First-principles data

Sc2Se3 (space group C2/m) was studied in DFT (PBEsol), where its bulk elastic modulus equals 52 GPa. Within DFT (PBEsol), InAl2NSb2 (space group Imm2) is found to have a bulk elastic modulus of 68 GPa. Within PET-OMAD-S (machine-learned potential), Mg2SnSiAs4 (space group I-4) is found to have a bulk elastic modulus of 54 GPa. AgCo4Ta (space group F-43m) was studied in PET-OMat-S (machine-learned potential), where its bulk elastic modulus equals 179 GPa. Within PET-OMAD-S (machine-learned potential), AsGa2N (space group R3m) is found to have a bulk elastic modulus of 95 GPa. Within DFT (PBEsol), BaLiSi (space group P63/mmc) is found to have a bulk elastic modulus of 29 GPa. ordered Mg0.5Cd0.5SiP2 (space group I-4) was studied in PET-OMat-S (machine-learned potential), where its bulk elastic modulus equals 73 GPa. Fr2K2OI2 (space group I4/mmm) was studied in DFT (PBEsol), where its bulk elastic modulus equals 12 GPa. Within MACE-MPA-0 (machine-learned potential), O4PtSr3 (space group I4/mmm) is found to have a bulk elastic modulus of 91 GPa. Within PET-MAD-S 1.6 (machine-learned potential), AlMg4Sn (space group P4/mmm) is found to have a bulk elastic modulus of 42 GPa. Zn4SSe2Te (space group R3m) was studied in DFT (PBEsol), where its bulk elastic modulus equals 63 GPa. Pb2SiO4 (space group I4/mmm) was studied in MACE-MPA-0 (machine-learned potential) (remark: doubtful: the cell is unstable against strain in DFT), where its bulk elastic modulus equals 78 GPa. Within DFT (PBEsol), MnVF6 (space group R-3) is found to have a bulk elastic modulus of 21 GPa. Within PET-OMat-S (machine-learned potential), AuO2Sc (space group R-3m) is found to have a bulk elastic modulus of 127 GPa. Within PET-OMat-S (machine-learned potential), MgZn5S4Se2 (space group P3m1) is found to have a bulk elastic modulus of 61 GPa. Pt3Pd3Ag3CdIn2 (space group Cmm2) was studied in PET-OMat-S (machine-learned potential), where its bulk elastic modulus equals 131 GPa. Within PET-OMAD-S+D3(BJ) (machine-learned potential), LiRhSnTi (space group F-43m) is found to have a bulk elastic modulus of 146 GPa. Within DFT (PBEsol), ordered Rb0.5K0.5CaSb (space group P4mm) is found to have a bulk elastic modulus of 20 GPa. Within PET-OMat-S (machine-learned potential), ordered Cs0.5K0.5CdCl2Br (space group I4/mmm) is found to have a bulk elastic modulus of 27 GPa. Mg2Zn2CdS2Te3 (space group Cm) was studied in DFT (PBEsol), where its bulk elastic modulus equals 49 GPa. BInSb2 (space group P-4m2) was studied in PET-MAD-S 1.6 (machine-learned potential), where its bulk elastic modulus equals 62 GPa. Within DFT (PBEsol), Sn2GeSiO8 (space group C2/m) is found to have a bulk elastic modulus of 225 GPa. LiSnZn (space group F-43m) was studied in HSE06 hybrid DFT, where its bulk elastic modulus equals 39 GPa. CoCu4Nb (space group F-43m) was studied in DFT (PBEsol), where its bulk elastic modulus equals 199 GPa.